{"compound": "a-InGaZnO₄ at a low density of 5.53 g/cm³", "system": "Ga atom (bonded to 4 O at 1.82 to 1.89 Å) (the lower in coupling of 2 such), quenched, defect-free, sample ID 6", "method": "r2SCAN meta-GGA", "remark": "such values missed their lab check; a learned potential made the glass; the sign means little, as η is near 1", "C_Q(⁷¹Ga) [MHz]": 13.8, "ηQ": 0.93}